Fe5PtPd3Ni (P4mm), (110) face, 3.7 Å film; hybrid DFT (HSE06); total magnetic moment per atom 1.9 Bohr magnetons per atom
MnCuGa (P-6m2), (11-20) face, 8.1 Å film; DFT-PBEsol; total magnetic moment per atom 1.1 Bohr magnetons per atom
LaMnSi (P4/nmm); rev-vdW-DF2; total magnetic moment per atom 0.6 Bohr magnetons per atom [measured: saturation moment per atom 0.08 μB (PbFCl type)]
FeCoAl2 (Fm-3m), (110) face, 6.0 Å film; DFT-PBEsol; total magnetic moment per atom 0.5 Bohr magnetons per atom
Co3Ni8 (C2/m), (100) surface, 11.3 Å film; DFT (r2SCAN); total magnetic moment per atom 1.1 Bohr magnetons per atom
Ti2CoGa3 (P63/mmc); hybrid DFT (HSE06); total magnetic moment per atom 0.6 Bohr magnetons per atom
Ti3TaMn2 (P4/mmm), (101) face, 11.3 Å film; DFT-PBEsol; total magnetic moment per atom 0.2 Bohr magnetons per atom
Fe13Sn2Ge (P4/mmm); SCAN+rVV10; total magnetic moment per atom 2.1 Bohr magnetons per atom
FeRhCu2 (I-4m2), (100) face, 3.7 Å film; HSEsol; total magnetic moment per atom 1.1 Bohr magnetons per atom
sanguite (KCuCl3) (P21/c), (010) surface, 13.7 Å film; DFT-PBEsol (remark: not the ground state; doubtful); total magnetic moment per atom 0.2 Bohr magnetons per atom
Sr2CuOsO6 (I4/m), (100) surface, 5.3 Å film; DFT (r2SCAN); total magnetic moment per atom 0.1 Bohr magnetons per atom
TaCo2Al5 (I4/mmm), (100) face, 9.7 Å film; r2SCAN+rVV10; total magnetic moment per atom 0.1 Bohr magnetons per atom
Fe6Co (R-3m), (0001) face, 5.7 Å film; HISS (remark: doubtful: the cells may be in different spin or electronic states, so their differences needn't come from the stated change); total magnetic moment per atom 2.8 Bohr magnetons per atom
Co4NiCu2 (R3m), (11-20) face, 3.7 Å film; DFT (r2SCAN); total magnetic moment per atom 1.2 Bohr magnetons per atom
Na2SrCoO4 (I-4), (100) face, 8.5 Å film; DFT-PBEsol; total magnetic moment per atom 0.4 Bohr magnetons per atom
CrAlSe3 (P21/m); DFT (LDA); total magnetic moment per atom 0.6 Bohr magnetons per atom